PET-MAD-S 1.6+D3(BJ) (machine-learned potential) predicts that TiHfS$_{4}$ (P$\bar{3}$m1) ((0001) in-plane biaxial strain of +3.6%, no out-of-plane cell relaxation) has a strain energy of 27.27 meV atom⁻¹ and a mean in-plane stress σ$_{∥}$ (positive = tensile) of 5.413 GPa.
HSE predicts that Sn$_{3}$Si$_{2}$ (Imm2) (under uniaxial strain of -0.5% in the [010] direction) has a strain energy of 0.233 meV atom⁻¹ and a longitudinal stress in uniaxial tension (+) or compression (−) of -0.520 GPa.
rev-vdW-DF2 predicts that zirconium(IV) sulfide (P6$_{3}$mc) (-4.5% equibiaxial strain in (0001)) has a strain energy of 49.29 meV atom⁻¹ and a mean in-plane stress σ$_{∥}$ (positive = tensile) of -8.275 GPa.
r²SCAN gives barium orthovanadate (R$\bar{3}$m) (under uniaxial strain of +1.5% in the [1$\bar{1}$00] direction) a strain energy of 0.871 meV atom⁻¹ and a longitudinal stress in uniaxial tension (+) or compression (−) of 1.167 GPa.
SevenNet-0+D3(BJ) (machine-learned potential) gives zinc gallium oxide spinel (under uniaxial strain of -1.5% in the [110] direction) a strain energy of 1.381 meV atom⁻¹ and a longitudinal stress in uniaxial tension (+) or compression (−) of -2.797 GPa.
vdW-DF-cx gives rock-salt lead(II) selenide ((110) in-plane biaxial strain of +1%, no out-of-plane cell relaxation) a strain energy of 2.233 meV atom⁻¹ and a mean in-plane stress σ$_{∥}$ (positive = tensile) of 1.173 GPa.
PET-MAD-S 1.6 (machine-learned potential) gives monoclinic hafnium dioxide (under uniaxial strain of -2.4% in the [100] direction) a strain energy of 4.803 meV atom⁻¹ and a longitudinal stress in uniaxial tension (+) or compression (−) of -5.342 GPa.
optB88-vdW gives chalcopyrite zinc tin antimonide ((110) in-plane biaxial strain of +1.5%, no out-of-plane cell relaxation) a strain energy of 4.262 meV atom⁻¹ and a mean in-plane stress σ$_{∥}$ (positive = tensile) of 1.397 GPa.
PET-OMat-S+D3(BJ) (machine-learned potential) predicts that cubic boron monoarsenide (F$\bar{4}$3m) ([110], [001] shear strain component = +3.6%) has a strain energy of 7.750 meV atom⁻¹ and a shear stress of 5.110 GPa.
PET-MAD-S 1.6+D3(BJ) (machine-learned potential) predicts that NbLaBa$_{2}$O$_{6}$ (C2/m) (under uniaxial strain of -1% in the [010] direction) has a strain energy of 0.718 meV atom⁻¹ and a longitudinal stress in uniaxial tension (+) or compression (−) of -1.429 GPa.
SCAN+rVV10 predicts that Ti$_{2}$HgZnO$_{6}$ (R3) (uniaxial ε_[0001] = +2.4%, ε$_{⊥}$ = 0) has a strain energy of 3.813 meV atom⁻¹ and a longitudinal stress in uniaxial tension (+) or compression (−) of 4.885 GPa.
GFN1-xTB (tight binding) gives SnSi$_{7}$ (Cm) (+0.8% equibiaxial strain in (001)) a strain energy of 1.271 meV atom⁻¹ and a mean in-plane stress σ$_{∥}$ (positive = tensile) of 1.094 GPa.